MACE-MPA-0 (machine-learned potential) run on NbVMoO8 in Cm (remark: doubtful: the cell and its end members may not have kept one structure) finished: ΔE_mix vs. Cm V2MoO8 and Cm Nb2MoO8 = 10.72 meV atom⁻¹